{"formula": "ordered Ba0.5Ca0.5I2", "sg": "P2/c, #13", "xc": "r²SCAN+rVV10", "magnetic moment per atom [μB per atom]": 0.0}
{"formula": "MgBeSi", "sg": "P63/mmc", "xc": "r2SCAN meta-GGA", "atomic volume [A^3/atom]": 15}
{"formula": "Li4(BH4)Cl3", "sg": "P31c", "xc": "DFT (PBEsol)", "maximum longitudinal piezoelectric stress coefficient [C m⁻²]": 0.57, "max. clamped-film piezoelectric constant e31,f [C m⁻²]": 0.43}
{"formula": "BaSrPt", "sg": "Pnma, #62", "xc": "r2SCAN meta-GGA", "mean interband contribution to Im ε between 800 and 2500 nm": 35.6, "average 700–1350 nm optical absorption per particle volume for a small spherical nanoparticle in water [μm² per μm³]": 6.6, "average 400–700 nm optical absorption per particle volume for a small spherical nanoparticle in water [μm² per μm³]": 30.0}
{"formula": "NaNb2O4Br3", "sg": "Cmm2, #35", "xc": "rev-vdW-DF2", "calculated minimum direct band gap [eV]": 0.80}
{"formula": "LaBiO2S", "sg": "P3m1, #156", "xc": "r2SCAN meta-GGA", "magnetic moment per atom [μB per atom]": 0.0}
{"formula": "LuNiGa5", "sg": "P4/mmm, #123", "xc": "r²SCAN, from the optical spectrum", "intraband plasma frequency [eV]": 6.11}
{"formula": "kesterite copper zinc germanium sulfide", "sg": "I-4, #82", "xc": "r²SCAN+rVV10", "formation energy [eV atom⁻¹]": -0.6}
{"formula": "K6Zn2O5", "sg": "I-42m, #121", "xc": "r2SCAN meta-GGA", "calculated minimum direct band gap [eV]": 1.42}
{"formula": "TlAlO2", "sg": "R-3c, #167", "xc": "r2SCAN meta-GGA", "magnetic moment per atom [μB per atom]": 0.0}
{"formula": "URe2", "sg": "P63/mmc", "xc": "r2SCAN meta-GGA", "density [g cm⁻³]": 18.62, "cohesive energy E_c [eV atom⁻¹]": 6.84}
{"formula": "Li6AlCrO4F4", "sg": "P2/c, #13", "xc": "r²SCAN+U", "atomic volume [A^3/atom]": 8}